| Formula | Symmetry | System | Theory | Remark | Result | experiment |
|---|---|---|---|---|---|---|
| SrScCuTe<sub>3</sub> | Cmcm | - | hybrid DFT (HSE06) | - | computed energy band gap 1.01 eV | - |
| W<sub>2</sub>RuNi | - | film, in (100) orientation,, ~8 Å thick ({110} of the parent tetragonal lattice), outermost Ni replaced by Co | DFT (r2SCAN) | - | electronic density of states near the Fermi level (within about 0.2 eV) 1.076 states/eV per atom | - |
| PdAu<sub>2</sub>Al<sub>6</sub> | C2/m | neutral vacancy on the aluminum sublattice (next to 6 Al, 2 Au and 2 Pd), 45-atom cell, μ<sub>i</sub> = μ<sub>i</sub>(pure element) | hybrid DFT (HSE06) | doubtful: it includes the strain energy of another functional's geometry | E<sub>f</sub> 2.15 eV | - |
| LuLaO<sub>2</sub> | R-3m | (11-20) face, d<sub>slab</sub> = 10.1 Å | WC | - | computed energy band gap 0.00 eV | - |
| CaYSc2Se4 | P2/m | Pb substituting for Ca, 1 in 4 | DFT (r2SCAN) | - | substitution energy E<sub>sub</sub> 4.02 eV | - |
| SrZrGe<sub>2</sub>O<sub>7</sub> | C2 | chlorine incorporated on the oxygen sublattice (site 3 of 4), substitution level 1/21 | r2SCAN+D3(BJ)-ATM | - | computed largest spacing between adjacent energy levels near the Fermi level 2.487 eV; computed energy separation between the highest filled and lowest empty states 1.119 eV | - |
| RuCo4Rh4 | Cm | - | DFT (r2SCAN) | doubtful: it includes the strain energy of another functional's geometry | RuRh<sub>8</sub>–RuCo<sub>8</sub> mixing energy (I4/mmm endmembers as reference) 80.57 meV/atom | - |
| Ga<sub>2</sub>AsSb | P2<sub>1</sub> | (100) face, d<sub>slab</sub> = 11.4 Å | hybrid DFT (HSE06) | doubtful: this k-mesh is coarse for a metal | WF 4.48 eV | - |
| Cu<sub>5</sub>Sn | F-43m | neutral vacancy on the copper sublattice (6-fold site), 24-atom cell, Cu-rich growth conditions | DFT (PBEsol) | - | E<sub>f</sub> 0.80 eV | - |
| CdZnO<sub>2</sub> | Pna2<sub>1</sub> | (010) face, d<sub>slab</sub> = 10.3 Å | HSEsol | - | electron affinity 4.67 eV | - |
| monoclinic As<sub>2</sub>Te<sub>3</sub> | - | silver incorporated on the arsenic sublattice (6-fold site), substitution level 1/12 | MACE-MPA-0+D3(BJ) (machine-learned potential) | doubtful: it relaxed to a cell whose proportions differ from the given one's by over 8% | substitution energy E<sub>sub</sub> 0.10 eV | - |
| ZnTe | P-3m1 | neutral interstitial hydrogen atom, 36-atom cell, Zn-rich growth conditions | DFT (LDA) | doubtful: it includes the strain energy of another functional's geometry | E<sub>f</sub> 1.34 eV | - |
| ZrTiSe<sub>4</sub> | C2/m | two-dimensional (2D) nanosheet, 2 ML | HSE06+D3(BJ) | - | computed minimum direct energy gap 0.551 eV | - |
| Ca<sub>2</sub>Zn<sub>4</sub>GeSi<sub>3</sub> | P-4m2 | - | DFT (r2SCAN) | - | unit-cell parameter a 4.187 Å; cell length c 10.43 Å | - |
| Ru<sub>2</sub>RhPt | P4mm | neutral antisite platinum on the rhodium sublattice, 32-atom supercell | DFT (r2SCAN) | - | electronic density of states near the Fermi level (within about 0.4 eV) 1.024 states/eV per atom | - |
| C15 TaV2 | Fd-3m | - | DFT (r2SCAN) | - | electronic density of states near the Fermi level (within about 0.4 eV) 1.384 states/eV per atom | - |
| Hg<sub>4</sub>ZnS<sub>5</sub> | I-4m2 | - | Stillinger-Weber (force field) | - | G<sub>Hill</sub> 21.80 GPa; Young's modulus (Voigt–Reuss–Hill average) 59.40 GPa; elastic modulus C<sub>11</sub> 112.2 GPa; elastic modulus C<sub>12</sub> 47.98 GPa; elastic modulus C<sub>13</sub> 58.35 GPa; elastic modulus C<sub>33</sub> 94.92 GPa | - |
| Cd<sub>3</sub>HgSe<sub>4</sub> | Pm | neutral vacancy on the mercury sublattice, 32-atom supercell | DFT (PBEsol) | doubtful: the moment doesn't fit the electron count, so bands are partly filled on this k-mesh | total spin magnetic moment of the cell 1.001 μB; maximum spin magnetic moment on a single atom 0.133 μB | - |
| Fe<sub>2</sub>Si | P-3m1 | - | hybrid DFT (HSE06) | - | electronic density of states near the Fermi level (within about 0.4 eV) 0.376 states/eV per atom; spin polarization near the Fermi level -23.18 %; maximum spin magnetic moment on a single atom 2.966 μB | - |
| Mg2Zn5O7 | Immm | - | r2SCAN+rVV10 | doubtful: it includes the strain energy of another functional's geometry | E<sub>form</sub> -2.00 eV atom⁻¹ | - |
| Hf<sub>2</sub>CSb | P6<sub>3</sub>/mmc | (11-20) face, d<sub>slab</sub> = 6.8 Å | BEEF-vdW | - | computed energy band gap 0.00 eV | - |
| NbCo5 | F-43m | Ta substituting for Nb, 1 in 4 | DFT (LDA) | - | electronic density of states near the Fermi level (within about 0.4 eV) 1.510 states/eV per atom; spin polarization near the Fermi level -57.19 %; total spin magnetic moment of the cell 20.15 μB; maximum spin magnetic moment on a single atom 1.507 μB | - |
| GaS | R-3m | Cu substituting for Ga, 1 in 14 | PET-OMat-S+D3(BJ) (machine-learned potential) | - | substitution energy E<sub>sub</sub> 1.84 eV | - |
| K2Bi8Se13 | P-1 | Sb substituting for Bi (site 2 of 4), 1 in 16 | OFR2 | - | computed largest spacing between adjacent energy levels near the Fermi level 0.875 eV; computed energy separation between the highest filled and lowest empty states 0.875 eV | undoped K2Bi8Se13 (β, P21/m): optical gap 0.54 eV (approximate value, optical) |